formula & functional & remark & result \\
\hline
Fm-3m Ir(111) on P42/mnm RuO2(101) & r2SCAN+rVV10 & - & work of separation 2.57 J/m²; shortest distance across 1.98 Å; contact potential 0.295 eV \\
tetragonal GeO₂(110) with a monoclinic Ga₂O₃(100) overlayer & r2SCAN+rVV10 & - & work of separation 0.631 J/m²; shortest distance across 2.08 Å; interface dipole 0.953 eV \\
Fm-3m TiN(100) on P63mc BeO(10-10) & r2SCAN+rVV10 & this method failed a lab check: work of separation & work of separation 0.839 J/m² \\
Pm-3m ScAl3(111) on Fm-3m NaBr(100), fit 2 & r2SCAN+rVV10 & this method failed a lab check: work of separation & work of separation 0.290 J/m² \\
RuSb₂(110) with a cubic CdSe(110) overlayer, coincidence cell 2 & r2SCAN+rVV10 & - & work of separation 0.535 J/m²; shortest distance across 2.68 Å; interface dipole 0.506 eV \\
AlInN₂(010) [wurtzite (10-10)] with a MgGeN₂(100) overlayer & r2SCAN+rVV10 & - & work of separation 3.65 J/m²; shortest distance across 1.92 Å; interface dipole -0.0384 eV \\
BaGeF₆(11-20) with an Au(110) overlayer & r2SCAN+rVV10 & this method failed a lab check: work of separation & work of separation 0.375 J/m² \\
SrZnF₄(001) with a cubic ZnS(110) overlayer, coincidence cell 2 & r2SCAN+rVV10 & - & work of separation 0.693 J/m²; shortest distance across 2.03 Å; interface dipole 0.671 eV \\
Ti-terminated Ti₂AlN(0001) (211 MAX type) covered by CoAl(110) & r2SCAN+rVV10 & - & work of separation 4.84 J/m²; work of adhesion (at most twice the metal's surface energy) 4.84 J/m²; contact angle 35.8 degrees; spacing 2.18 Å \\
Fm-3m Al(100) on Cmcm TiSi2(010) & r2SCAN+rVV10 & - & work of separation 2.79 J/m²; shortest distance across 2.65 Å; contact potential 0.569 eV \\
TiTc(111) with a Cu(111) overlayer & r2SCAN+rVV10 & - & work of separation 3.52 J/m²; shortest distance across 2.42 Å; contact potential 0.558 eV \\
rhombohedral CuAlO₂(01-12) with an Ag(100) overlayer & r2SCAN+rVV10 & this method failed a lab check: work of separation & work of separation 0.917 J/m² \\
Fm-3m Pt(110) on Pm-3m FeCo(110) & r2SCAN+rVV10 & - & work of separation 4.94 J/m²; shortest distance across 2.48 Å; contact potential 0.404 eV \\
Bi(01-12) with a BaNbO₃(100) overlayer, coincidence cell 2 & r2SCAN+rVV10 & - & work of separation 0.918 J/m²; shortest distance across 3.49 Å; contact potential -1.89 eV \\
NaBr(110) with a MnSb(10-10) overlayer & r2SCAN+rVV10 & this method failed a lab check: work of separation & work of separation 0.475 J/m² \\
ZnSiO₃(110) with a ZnO(10-10) overlayer & r2SCAN+rVV10 & - & work of separation 1.12 J/m²; shortest distance across 1.95 Å; interface dipole -0.936 eV \\
Fm-3m TiC(100) on Fm-3m LaMg3(111), fit 2 & r2SCAN+rVV10 & - & work of separation 1.99 J/m²; shortest distance across 2.16 Å; contact potential 1.57 eV \\
Pd₃P₂S₈(0001) with a cubic HfO₂(111) overlayer & r2SCAN+rVV10 & - & work of separation 0.113 J/m²; shortest distance across 2.96 Å; interface dipole -0.0381 eV \\
GeAsSe(001) with a t-HfO₂(001) overlayer & r2SCAN+rVV10 & - & work of separation 0.488 J/m²; shortest distance across 2.99 Å; interface dipole 0.779 eV \\
AlN(0001)A with an InTe(100) overlayer, coincidence cell 2 & r2SCAN+rVV10 & this method failed a lab check: work of separation & work of separation 2.10 J/m² \\
Pnma Ni2Ge(001) on Fm-3m MgO(100) & r2SCAN+rVV10 & this method failed a lab check: work of separation & work of separation 1.15 J/m² \\
ZrS₂(0001) with a tetragonal GeO₂(110) overlayer & r2SCAN+rVV10 & - & work of separation 0.290 J/m²; shortest distance across 3.00 Å; interface dipole 0.0502 eV \\
Fm-3m NbC(100) on I41md NbP(101), fit 3 & r2SCAN+rVV10 & - & work of separation 2.17 J/m²; shortest distance across 1.98 Å; contact potential -0.817 eV \\
Fm-3m NaF(100) on Fm-3m CaS(100) & r2SCAN+rVV10 & - & work of separation 0.364 J/m²; shortest distance across 2.53 Å; interface dipole -1.23 eV \\
MnAs(10-10) with a TiIr₃(110) overlayer & r2SCAN+rVV10 & - & work of separation 3.51 J/m²; shortest distance across 2.39 Å; contact potential -0.193 eV \\
MgB₄(100) with a LiI(111) overlayer & r2SCAN+rVV10 & - & work of separation 0.606 J/m²; shortest distance across 2.33 Å; interface dipole -0.176 eV \\
SrTiO₃(110) with a cubic La₂O₃(110) overlayer & r2SCAN+rVV10 & - & work of separation 1.63 J/m²; shortest distance across 1.92 Å; interface dipole -2.29 eV \\
Ca₄P₂O(001) with a SrCO₃(101) overlayer & r2SCAN+rVV10 & - & work of separation 0.682 J/m²; shortest distance across 2.29 Å; interface dipole -1.30 eV \\
Ca₂AsI(0001) with a BiI₃(0001) overlayer & r2SCAN+rVV10 & - & work of separation 0.128 J/m²; shortest distance across 4.02 Å; interface dipole 0.0585 eV \\
LaGa₂(0001) with a PdCoO₂(0001) overlayer, coincidence cell 3 & r2SCAN+rVV10 & - & work of separation 5.37 J/m²; shortest distance across 2.22 Å; contact potential 4.44 eV \\
HfGeO₄(001) (scheelite type) covered by Ni(001) & r2SCAN+rVV10 & this method failed a lab check: a work of adhesion's change between two substrates & work of separation 1.56 J/m²; work of adhesion (at most twice the metal's surface energy) 1.56 J/m²; contact angle 118 degrees \\
SrZrN₂(10-14) with a CaO(100) overlayer & r2SCAN+rVV10 & - & work of separation 1.83 J/m²; shortest distance across 2.40 Å; interface dipole -0.479 eV \\